At the r2SCAN+D3(BJ)-ATM level, Rb3KPo2 (P-4m2) shows an enthalpy of formation of -1.08 eV/atom. According to r2SCAN+rVV10, Pd$_3$Bi (No. 59) has an enthalpy of formation of -0.26 eV/atom. At the DFT-PBEsol level, Hg$_4$Te$_3$S (No. 215) shows an enthalpy of formation of -0.13 eV/atom. According to DFT-PBEsol, CsNa$_2$Au$_3$Bi$_2$ (No. 166) (remark: doubtful: it relaxed to a cell whose proportions differ from the given one's by over 8%) has an enthalpy of formation of -0.30 eV/atom. At the DFT (r2SCAN) level, Ag$_4$SnIn (No. 123) shows an enthalpy of formation of 0.02 eV/atom. At the DFT (r2SCAN) level, In$_2$Te$_3$ (No. 109) shows an enthalpy of formation of -0.44 eV/atom. Experiment gives In2Te3 (F-43m) a formation enthalpy of -191.7 kJ/mol, or -0.3974 eV/atom. At the SevenNet-l3i5+D3(BJ) (machine-learned potential) level, AgBiOSe (No. 129) shows an enthalpy of formation of -0.70 eV/atom. According to PET-OMat-S (machine-learned potential), Sc$_2$SnSe$_2$S$_2$ (No. 8) has an enthalpy of formation of -1.39 eV/atom. According to DFT-PBEsol, In$_2$AlP$_2$As (No. 164) has an enthalpy of formation of -0.12 eV/atom. According to hybrid DFT (HSE06), Pt$_2$CuAl (No. 139) (remark: doubtful: it includes the strain energy of another functional's geometry) has an enthalpy of formation of -0.87 eV/atom. At the PET-OMAD-S (machine-learned potential) level, AgIn$_3$As$_2$Te$_2$ (No. 115) shows an enthalpy of formation of -0.20 eV/atom. At the PET-OMat-S (machine-learned potential) level, In$_4$NP$_2$As (No. 115) shows an enthalpy of formation of -0.07 eV/atom. According to WC, NaCaLaCl$_6$ (No. 143) has an enthalpy of formation of -2.34 eV/atom. According to PET-OMat-S (machine-learned potential), La$_4$Pt$_2$SiGe$_5$ (No. 42) has an enthalpy of formation of -0.95 eV/atom. At the PET-OMAD-S (machine-learned potential) level, Ir3Si2 (P-3m1) shows an enthalpy of formation of -0.64 eV/atom. At the DFT-PBEsol level, InGaAl4P2Sb4 (Cm) shows an enthalpy of formation of -0.20 eV/atom. At the DFT-PBEsol level, InGaSSe$_2$ (No. 9) shows an enthalpy of formation of -0.53 eV/atom. According to DFT (r2SCAN), In$_2$GaAuO$_6$ (No. 2) has an enthalpy of formation of -1.43 eV/atom. At the DFT (r2SCAN) level, CsMgBeI$_5$ (No. 1) shows an enthalpy of formation of -1.30 eV/atom. According to AM05, Mg$_2$SiS$_4$ (No. 227) (remark: doubtful: it includes the strain energy of another functional's geometry) has an enthalpy of formation of -0.96 eV/atom. According to DFT (LDA), Ba$_2$Cu$_3$Ga (No. 25) (remark: doubtful: it includes the strain energy of another functional's geometry) has an enthalpy of formation of -0.05 eV/atom. At the DFT-PBEsol level, NaGaSeTe (No. 24) shows an enthalpy of formation of -0.67 eV/atom. According to DFT (r2SCAN), HfV$_2$PtS$_8$ (No. 12) has an enthalpy of formation of -1.01 eV/atom. At the MACE-MPA-0 (machine-learned potential) level, Nb4CN3 (Fmm2) shows an enthalpy of formation of -0.83 eV/atom. At the vdW-DF2 level, MnHfF6 (P-1) (remark: doubtful: it includes the strain energy of another functional's geometry) shows an enthalpy of formation of -3.56 eV/atom. At the optB86b-vdW level, V2CGa (R-3m) shows an enthalpy of formation of -0.51 eV/atom. According to DFT-PBEsol, ScAlCO (No. 186) has an enthalpy of formation of -1.78 eV/atom. At the DFT (LDA) level, ZnCd2HgS3Se (Pm) (remark: doubtful: it includes the strain energy of another functional's geometry) shows an enthalpy of formation of -0.56 eV/atom. According to SevenNet-0 (machine-learned potential), Nb2Cu (Fmmm) has an enthalpy of formation of 0.11 eV/atom. According to AM05, Mg$_3$Ir$_2$Cu (No. 65) has an enthalpy of formation of -0.17 eV/atom. At the RPA@r2SCAN level, K$_2$CN$_2$ (No. 12) shows an enthalpy of formation of -0.52 eV/atom. According to DFT (LDA), SrCu2Ga (R-3m) (remark: doubtful: it includes the strain energy of another functional's geometry) has an enthalpy of formation of -0.24 eV/atom.